Computed values

Task: estimate the r²SCAN result for Zr2SbO2 [I4/mmm].
Answer: rigidity modulus 75 GPa and Young's modulus (Y) 195 GPa

Task: estimate the r²SCAN result for HgCd$_{4}$ [I4/mmm, #139].
Answer: rigidity modulus 11 GPa and Young's modulus (Y) 32 GPa

Task: estimate the r²SCAN result for MnFe3Al4 [I4/mmm].
Answer: rigidity modulus 57 GPa and Young's modulus (Y) 148 GPa

Q: What does r²SCAN give for HoCo4Ni [P-6m2]?
A: The rigidity modulus is 49 GPa and the Young's modulus (Y) is 134 GPa.

Task: estimate the r²SCAN result for PdSe [P4$_{2}$/m, #84].
Answer: rigidity modulus 25 GPa and Young's modulus (Y) 69 GPa

Task: estimate the r²SCAN result for Zn$_{5}$Te$_{4}$S [Imm2, #44].
Answer: rigidity modulus 27 GPa and Young's modulus (Y) 69 GPa

Q: What does r²SCAN give for Pb$_{2}$CdTeO$_{6}$ [C2/c, #15]?
A: The rigidity modulus is 38 GPa and the Young's modulus (Y) is 102 GPa.

Q: What does r²SCAN give for kyanite (Al$_{2}$SiO$_{5}$)?
A: The rigidity modulus is 134 GPa and the Young's modulus (Y) is 327 GPa.
In the lab, it shows a shear modulus of 96.6 GPa (kyanite, 298 K). In the lab, Al2SiO5 (sillimanite, Pnma) shows a Young's modulus of 236 GPa (single crystal, isotropic average).

Task: estimate the r²SCAN+rVV10 result for Ba3Rh2In2 [Pbcm].
Answer: rigidity modulus 14 GPa and Young's modulus (Y) 37 GPa

Task: estimate the r²SCAN result for PaSc$_{2}$Fe [Pnma, #62].
Answer: rigidity modulus 39 GPa and Young's modulus (Y) 98 GPa

Task: estimate the r²SCAN result for SbSiTe3 [R-3].
Answer: rigidity modulus 10 GPa and Young's modulus (Y) 25 GPa

Q: What does r²SCAN+U give for Na3Cu2FeO6 [C2/m]?
A: The rigidity modulus is 58 GPa and the Young's modulus (Y) is 143 GPa.

Q: What does r²SCAN give for YCu$_{4}$Zn$_{8}$ [I4/mmm, #139]?
A: The rigidity modulus is 41 GPa and the Young's modulus (Y) is 108 GPa.

Q: What does r²SCAN+U give for CaV$_{3}$O$_{8}$ [P2$_{1}$/m, #11]?
A: The rigidity modulus is 48 GPa and the Young's modulus (Y) is 120 GPa.

Q: What does r²SCAN give for Zr4Se [P2/c]?
A: The rigidity modulus is 42 GPa and the Young's modulus (Y) is 109 GPa.

Q: What does r²SCAN give for Th$_{2}$Pt$_{3}$Al$_{5}$ [Cmc2$_{1}$, #36]?
A: The rigidity modulus is 54 GPa and the Young's modulus (Y) is 142 GPa.

Task: estimate the r²SCAN+rVV10 result for Cd(C$_{6}$H$_{6}$PO$_{2}$)Cl·H$_{2}$O [C2/c, #15].
Answer: rigidity modulus 10 GPa and Young's modulus (Y) 25 GPa

Task: estimate the r²SCAN result for inverse trirutile Cr$_{2}$WO$_{6}$.
Answer: rigidity modulus 114 GPa and Young's modulus (Y) 295 GPa

Task: estimate the GGA-PBEsol result for CaMg$_{4}$Ir [Pmma, #51].
Answer: rigidity modulus 25 GPa and Young's modulus (Y) 63 GPa

Task: estimate the r²SCAN result for WSi [P213].
Answer: rigidity modulus 143 GPa and Young's modulus (Y) 359 GPa

Task: estimate the r²SCAN+rVV10 result for As$_{4}$Te$_{3}$ [R$\bar{3}$m, #166].
Answer: rigidity modulus 29 GPa and Young's modulus (Y) 72 GPa

Task: estimate the r²SCAN result for SrCu$_{5}$P$_{3}$ [Cmcm, #63].
Answer: rigidity modulus 46 GPa and Young's modulus (Y) 120 GPa

Task: estimate the r²SCAN+rVV10 result for La$_{4}$As$_{3}$S [Cmmm, #65].
Answer: rigidity modulus 45 GPa and Young's modulus (Y) 113 GPa

Q: What does r²SCAN give for Ti$_{4}$CN$_{3}$ [Pm$\bar{3}$m, #221]?
A: The rigidity modulus is 211 GPa and the Young's modulus (Y) is 509 GPa.